When electrons in SrAlSiN3 (P21) is calculated with r²SCAN + spin-orbit coupling, the S (600 K, doping 1e+18 cm⁻³) is -709 μV/K, the S (600 K, doping 1e+19 cm⁻³) is -511 μV/K, the S (600 K, doping 1e+20 cm⁻³) is -318 μV/K and the S (600 K, doping 1e+21 cm⁻³) is -146 μV/K.

When hole transport in MoWSe$_4$ (No. 35) is calculated with HSE06 + spin-orbit coupling, the peak thermoelectric power factor per relaxation time at 300 K is 9.7 ×10¹⁰ W/(m K² s), the peak thermoelectric power factor per relaxation time at 600 K is 25 ×10¹⁰ W/(m K² s) and the peak thermoelectric power factor per relaxation time at 900 K is 39 ×10¹⁰ W/(m K² s).

When holes in SrGaNbO5 (C2/c) is calculated with HSE06 + spin-orbit coupling, the S (900 K, doping 1e+18 cm⁻³) is 811 μV/K, the S (900 K, doping 1e+19 cm⁻³) is 613 μV/K, the S (900 K, doping 1e+20 cm⁻³) is 414 μV/K and the S (900 K, doping 1e+21 cm⁻³) is 218 μV/K.

We ran r²SCAN+rVV10 on Sn$_2$AgYSe$_4$ (No. 10) (remark: has imaginary modes; without LO-TO splitting) and found that its highest phonon wavenumber at q = 0 (without LO–TO splitting) is 180 cm-1.

We ran r2SCAN on KSc2F7 (Cmmm) and found that its ε(0) is 9.

We ran r2SCAN on Pt$_5$MgAs (No. 123) and found that its average linear coefficient of thermal expansion (CTE) at 1000 K is 10.4 10⁻⁶/K and its average linear coefficient of thermal expansion (CTE) at 1300 K is 10.4 10⁻⁶/K.

When CdHg$_2$Te$_2$Se (No. 36) is calculated with r²SCAN+rVV10, the average second-order on-site IFC of Hg atoms is 63 N/m, the average second-order on-site IFC of Cd atoms is 79 N/m, the average second-order on-site IFC of Te atoms is 104 N/m and the average second-order on-site IFC of Se atoms is 108 N/m.

We ran HSE06 on Nb$_2$CoMg$_2$O$_8$ (No. 15) and found that its electronic contribution to the dielectric constant is 4.14, its optical index n is 2.03, its birefringence is 0.079, its reflectance in the transparent region below the gap is 0.116 and its electronic part of the polarisability (α$_{el}$) is 17.6 Å³ per formula unit.

When HgTe (P3221) is calculated with r²SCAN + spin-orbit coupling (remark: The undoped crystal's own electrons and holes change the coefficient by 10 μV/K or more up to 10¹⁸ per cm³ at 600 K and up to 10¹⁹ at 900 K, and the second set's often at heavier doping and lower temperature too. Those values, of which some even have their sign reversed, hang on the gap, and on giving electrons and holes the same relaxation time. r2SCAN usually makes a gap too narrow. HSE06 gives these bands a gap of 0.89 eV), the Seebeck coefficient along a at zero doping and T = 600 K is -248 μV/K, the Seebeck coefficient along a at zero doping and T = 900 K is -165 μV/K, the c-axis Seebeck coefficient α$_c$ (undoped, T = 600 K) is -596 μV/K and the c-axis Seebeck coefficient α$_c$ (undoped, T = 900 K) is -438 μV/K.

When GdSI (Pmmn) is calculated with r²SCAN+rVV10 and HSE06, the ε(0) is 9.

We ran HSE06 + spin-orbit coupling on hole transport in ZnCaGe (No. 194) and found that its S (300 K, doping 1e+18 cm⁻³) is -32 μV/K, its S (300 K, doping 1e+19 cm⁻³) is -26 μV/K and its S (300 K, doping 1e+20 cm⁻³) is 34 μV/K.

We ran r2SCAN on CuPt-ordered GaInP$_2$ (No. 160) (remark: signs depend on the cell's orientation) and found that its electronic part of the linear electro-optic coefficient r$_{33}$ is -4.14 pm/V, its electronic part of the linear electro-optic coefficient r$_{22}$ is 1.81 pm/V, its electronic part of the linear electro-optic coefficient r$_{51}$ is 1.13 pm/V and its electronic part of the linear electro-optic coefficient r$_{13}$ is 1.14 pm/V.

When NdTlSe$_2$ (No. 166) is calculated with r²SCAN + spin-orbit coupling, the intrinsic carrier concentration n$_i$ at T = 900 K is 1.9e+16 cm^-3.

When full-Heusler CrFe$_2$Si is calculated with r2SCAN (remark: without LO-TO splitting), the highest phonon wavenumber at q = 0 (without LO–TO splitting) is 352 cm-1.

We ran PBEsol on HSE06 bands + spin-orbit coupling on hole transport in niningerite (magnesium sulphide) (remark: The power factor isn't converged with the carriers' mesh of wavevectors) and found that its DOS effective mass including valley degeneracy at 300 K is 2.2 mₑ, its effective density of states (300 K) is 7.9 ×10¹⁹ per cm³, its S (model, 1e18 cm⁻³, 300 K) is 560 μV/K, its modeled (S²σ)_max at 300 K is 7.4 μW/(cm K²), its electronic contribution to the dielectric constant is 4.90 and its static dielectric constant ε$_0$ is 15.0.

We ran r²SCAN + spin-orbit coupling on Cd$_2$SeS (No. 122) and found that its intrinsic σ/τ along the a axis at 900 K is 0.0029 ×10¹⁸ per Ω m s and its intrinsic electrical conductivity in the c direction divided by the relaxation time at 900 K is 0.0029 ×10¹⁸ per Ω m s.